Calculated properties

CaNbVO6 (space group P1); r²SCAN+rVV10; heat of formation -2.98 eV/atom
K4TiSiS6 (space group Cm), gap: HSE06, wavelength: 589, thickness: 500; r²SCAN with independent particles and HSE06's gap, where absorption reaches 1 per μm; optical absorption edge taken at α = 1 μm⁻¹ 3.24 eV
orthorhombic KNO2 (potassium nitrite) (space group Imm2); G₀W₀@r²SCAN; smallest direct quasiparticle gap from G0W0 on top of r2SCAN 7.56 eV; difference between the direct and fundamental band gaps (G0W0 from r2SCAN) 0.15 eV
tetragonal ordered Ba0.75Sr0.25B2S4 (space group P422); r²SCAN; density 3.09 g/cc; E_compound − E_competing phases 26 meV/atom; cohesive energy 4.85 eV/atom
hexagonal KGe2H (space group P63mc); r²SCAN; magnetization M 0.00 Bohr magnetons per atom
tetragonal Hg2Sr5Si (space group I4/mcm); r²SCAN; magnetization M 0.17 Bohr magnetons per atom
monoclinic CaB3O5F (space group P21); r²SCAN; static εr 5.6
LiIO3 (space group P63); r²SCAN; density 4.52 g/cc; E_compound − E_competing phases -65 meV/atom; cohesive energy 3.28 eV/atom; vs expt.: density = 4.5 g/cm³ (point group 6)
tetragonal K2PtBr6 (potassium hexabromoplatinate(IV)) (space group I4/m); r²SCAN; pressure derivative of the average refractive index (dn/dP) 97.78 10⁻³ per GPa; maximum stress-optic coefficient 91.06 per TPa; highest AO figure of merit for longitudinal acoustic waves 460.92 10⁻¹⁵ s³/kg; Brillouin figure (n⁷p²/ρv)_max 2896.8 10⁻⁹ m² s/kg
defect chalcopyrite zinc gallium selenide; the Wannier-Mott model (on r²SCAN's masses and permittivity); a_exc (Wannier-Mott) 30.5 Å; excitonic binding energy EB from the Mott–Wannier model 0.035 eV
trigonal KGeSiH (space group P-3m1); G0W0 with spin-orbit coupling; theoretical Eg 2.42 eV
LaRuBH (space group P4/nmm); r²SCAN; cell volume per atom 15.7 Å³/atom
RbNaSn2F6 (space group R-3); r²SCAN+rVV10; density 4.00 g/cc; E_compound − E_competing phases 177 meV/atom; cohesive energy 3.96 eV/atom
cubic K4Li3Be3BF16 (space group P-43n); r²SCAN; high-frequency dielectric constant ε∞ 1.73
TlNbO3 (space group C2/c); r²SCAN; ε_elec from r2SCAN 7.04
orthorhombic PbBrF (lead fluorobromide) (space group Pnma); r²SCAN+rVV10; heat of formation -1.86 eV/atom